Simulation summary

formula	symmetry	case	method	calculated widest gap near the Fermi level [eV]	calculated gap between filled and empty levels [eV]
Al2PAs	P-4m2	neutral As-on-P antisite, 32-atom cell	HSE06	1.932	1.932